Computed values

| compound | system | functional | breaking O-C bond distance at the TS [angstrom] | transition-state imaginary-mode wavenumber with immobile slab atoms, sign dropped [cm⁻¹] | total net Bader charge of the adsorbed species in the TS geometry [e] | change in forward activation energy on including zero-point energy [eV] |
|---|---|---|---|---|---|---|
| the reaction cyclo[CH(O)CH2CH2CHCHCH]* → chd* + O* on Ru(0001) | chd: 1,3-cyclohexadiene | rev-vdW-DF2 | 1.99 | 408 | -0.84 | -0.08 |